According to DFT (PBE), TiTa2Co9 (space group Cmmm) has a near-Fermi-level density of states (DOS, window half-width ≈ 0.4 eV) of 1.192 states/eV per atom.
At the TPSS level, Zr3HfCr2N6 (space group P-62m) shows a near-Fermi-level density of states (DOS, window half-width ≈ 0.4 eV) of 0.519 states/eV per atom, a spin polarization near the Fermi level of 24.83 % and a largest on-site spin moment of 1.591 μ_B.
At the AM05 level, Fe2Ni2AuCu (space group Pm) shows a near-Fermi-level density of states (DOS, window half-width ≈ 0.4 eV) of 0.905 states/eV per atom, a spin polarization near the Fermi level of -58.36 % and a largest on-site spin moment of 2.674 μ_B.
At the DFT (PBEsol) level, neutral O at an interstitial site in SnGeSi (space group P3m1) (cell size N_atoms = 24) (remark: doubtful) shows a near-Fermi-level density of states (DOS, window half-width ≈ 0.4 eV) of 0.072 states/eV per atom.